Simulation summary

Crystal & Space group & Method & Result \\
\hline
Ca$_3$Hf$_2$ZrN$_6$ & C2/m & r2SCAN meta-GGA & avg. Bader vol. (Ca) 11.5 Å³; avg. Bader vol. (Hf) 10.8 Å³; avg. Bader vol. (Zr) 10.8 Å³; avg. Bader vol. (N) 15.0 Å³ \\
SrCaSn & F$\bar{4}$3m & r2SCAN meta-GGA & energy above hull (E$_{hull}$) 74 meV per atom; cohesive energy 3.11 eV/atom; theoretical density 3.47 g cm⁻³; ΔH$_f$ (incl. SOC) -0.735 eV/atom \\
TiHg$_2$CsI$_8$ & P-1, No. 2 & r2SCAN+U+rVV10 & Ti NQCC (absolute value) 22.5 MHz; highest nuclear quadrupole resonance frequency of titanium 4.82 MHz \\
C14H8Cl4K2O5 & C2/c & HSE06 hybrid DFT & calculated electronic band gap 4.7 eV \\
Nb$_3$O$_2$Cl$_5$ & Pnnm & r2SCAN meta-GGA & mean Bader charge on niobium atoms 1.83 e; mean Bader charge on oxygen atoms -1.20 e; mean Bader charge on chlorine atoms -0.62 e \\
Mg4HfIn5 & P4/mmm & r2SCAN meta-GGA & formation enthalpy -0.1 eV/atom \\
Zr6MnGe2 & P-62m & r2SCAN meta-GGA & 400–700 nm absorption cross section per volume of a sphere in water in the small-particle limit 15 μm²/μm³; 700–1350 nm absorption cross section per volume of a sphere in water in the small-particle limit 4.8 μm²/μm³ \\
Li$_4$AgCrCl$_8$ & Cmmm & r2SCAN+U & mean Bader charge on lithium atoms 0.92 e; mean Bader charge on silver atoms 0.59 e; mean Bader charge on chromium atoms 1.66 e; mean Bader charge on chlorine atoms -0.74 e \\
Mn$_2$Pd$_4$Au$_3$ & C2/m & r2SCAN meta-GGA & mean Bader charge on manganese atoms 1.03 e; mean Bader charge on palladium atoms -0.23 e; mean Bader charge on gold atoms -0.38 e \\
NiC$_2$N$_2$H$_4$S$_4$ & P2$_1$/c & HSE06 hybrid DFT & calculated electronic band gap 3.2 eV \\
LaMg$_2$MnN$_4$ & Pmn2$_1$ & HSE06 hybrid DFT & calculated electronic band gap 2.1 eV \\
Mg$_2$CuIn$_8$ & P4/mmm & r2SCAN meta-GGA & minimum copper–indium bond distance d$_{min}$ 2.76 Å; minimum In–In interatomic distance 3.18 Å; minimum magnesium–indium bond distance d$_{min}$ 3.20 Å \\